We ran optB88-vdW//rev-vdW-DF2 on the reaction cyclo[CH(O)CHCHCHCH]* → (Cp)* + O* on Rh(111) precovered with 9.9 O per nm² (lateral cell area: 1.01 nm²) (remark: not checked against measurements; the layer rearranges into a higher form than its reference, and a lower one may exist; the search may have missed a lower arrangement of the layer) and found that its energy change of the surface reaction, each species adsorbed on its own is -0.17 eV. When the reaction Si-H* + MoCl5 → Si-MoCl4* + HCl on α-cristobalite SiO2(101) (Si-H coverage 4.9 nm⁻²) (slab cell with a surface area of 1.63 nm²) is calculated with optB88-vdW//r2SCAN+rVV10 (remark: not checked against measurements), the reaction energy to the adsorbed products, relative to the separated reactants is 0.34 eV, the overall reaction energy, separated reactants to separated products is 0.61 eV and the desorption energy of the gaseous by-product is 0.27 eV. When the Pt(CH3) + O → Pt(CH2) + OH reaction with all species adsorbed on Pt(111) is calculated with optB88-vdW//rev-vdW-DF2 (remark: this method puts whole depositions too far uphill), the energy change of the surface reaction, each species adsorbed on its own is 0.08 eV. We ran RPBE//rev-vdW-DF2 on the surface reaction MoCl5(ads) + SiH3(ads) → MoCl4(ads) + SiH3Cl(ads) on Mo(111) (remark: this method puts whole depositions too far uphill) and found that its energy change of the surface reaction, each species adsorbed on its own is 1.20 eV. We ran RPBE//r2SCAN+rVV10 on the etch step (*Si)SiHF2 → *SiH + SiF2(g) (SiF2 leaving) on Si(111), with one H on each top Si atom (1.15 nm² cell) (remark: r2SCAN+rVV10 missed its lab check on desorption) and found that its reaction energy including product desorption is 1.17 eV and its product desorption energy is -0.10 eV. We ran RPBE//r2SCAN+rVV10 on the reaction Pb (adatom) + Ge (top layer) → Pb (top layer) + Ge (adatom) (an adatom's exchange into the top layer) on clean Si(001)-2×1 terminated by a monolayer of Ge (lateral cell area of 2.36 nm²) (remark: not checked against measurements) and found that its energy change of the reaction is 0.76 eV and its E_rxn to the product, at the best site located is 0.36 eV. When the reaction Ge2H6 → GeH2(GeH3)* + H* (opening one of the surface's Si-Ge bonds) on Si0.5Ge0.5(100)-(2×1) slab with one H adsorbed on each atom of the surface dimers (slab cell with a surface area of 1.22 nm²) is calculated with HSE06-D3(BJ)//r2SCAN+rVV10 (remark: not checked against measurements; one random arrangement of the alloy), the reaction energy to the adsorbed products, relative to the separated reactants is -0.70 eV. When the reaction Sn (second layer) + Si (top layer) → Sn (top layer) + Si (second layer) (direct exchange between the top two layers; the two bonded atoms swap places directly, with no adatom or vacancy to help) on Cl-passivated Si(001)-(2×1) with +1.5% biaxial in-plane strain (lateral cell area of 2.44 nm²) is calculated with r2SCAN+rVV10 (remark: not checked against measurements), the energy change of the reaction is 0.05 eV. When the reaction Ru(EtCp)* + H2 → RuH* + EtCpH on amorphous Si3N4 with 4.3 NH2 and 4.3 NH per nm², carrying the product of N-H* + Ru(EtCp)2 → N-Ru(EtCp)* + EtCpH (slab cell with a surface area of 1.16 nm²) is calculated with optB88-vdW//r2SCAN+rVV10 (remark: not checked against measurements; a structure isn't fully relaxed; its edge-sharing tetrahedra may be unusually reactive; one patch of a glass that a learned potential made; the precursor's own reaction is doubtful; the slab has a lower form), the reaction energy to the adsorbed products, relative to the separated reactants is 0.58 eV and the desorption energy of the gaseous by-product is 2.65 eV. When the reaction Hf(NO3)4 → HfN4O12* (with its ring open) on clean (111) surface of copper (slab cell with a surface area of 0.88 nm²) is calculated with r2SCAN+rVV10 (remark: not checked against measurements), the reaction energy before product desorption, relative to the separated reactants, with the surface annealed is -3.50 eV. When the surface reaction CH3NH(a) → CH3N(a) + H(a) on the Si termination of hexagonal MoSi2(10-11) is calculated with rev-vdW-DF2 (remark: not checked against measurements), the energy change of the surface reaction, each species adsorbed on its own is 0.06 eV. When the reaction HfCp2Cl2 → HfC10H10Cl* + Cl* (HfCp2Cl2 = dichlorobis(cyclopentadienyl)hafnium) on amorphous HfO2 surface with an OH density of 6.7 nm⁻² (slab cell with a surface area of 1.19 nm²) is calculated with rev-vdW-DF2//r2SCAN+rVV10 (remark: not checked against measurements; one patch of a glass that a learned potential made), the reaction energy to the adsorbed products, relative to the separated reactants is -1.19 eV. When the surface reaction cyclo[BBB](ads) → BBB(ads) on Ru(0001) is calculated with RPBE//rev-vdW-DF2 (remark: not checked against measurements), the energy change of the surface reaction, each species adsorbed on its own is -0.86 eV. We ran optB88-vdW//rev-vdW-DF2 on the reaction Ni(tmeda)Cl2* + SiI3* → Ni(tmeda)Cl* + SiClI3* on Ni-terminated δ-Ni2Si(100) (axes b < a < c) (tmeda: tetramethylethylenediamine) (remark: this method puts whole depositions too far uphill) and found that its energy change of the surface reaction, each species adsorbed on its own is 0.15 eV. We ran r2SCAN on r2SCAN+rVV10 geometries on the reaction Si-O + HCl → Si-Cl + H-O of one molecule with one Si-O bond in organosilicate glass (SiCOH) with CH3/Si = 2/3 (Si27C18O45H54 model) (one bond chosen for a low TS, 1.65 Å long, coordination 3 O + 1 C at the attacked Si and 2 Si at the leaving O, angle at that O 127°) (remark: the same calculation in r2SCAN+rVV10 missed its lab check on reaction energies; the glass is a bond-switching model) and found that its energy of reaction from the separated gas molecule and glass, negative when energetically favored is 0.22 eV. We ran optB88-vdW//r2SCAN+rVV10 on the reaction [C4H7O]* + Mo(PhEt)2 → [C4H7O]Mo(PhEt)* + PhEt (Mo(PhEt)2 = bis(ethylbenzene)molybdenum) at a full inhibitor layer of butanal (bound by butanal → C4H7O* + ½ H2; 5.6 per nm²), less one molecule per cell, on bare TiN(100) (1.78 nm² cell) (remark: not checked against measurements) and found that its overall reaction energy, separated reactants to separated products is 1.14 eV.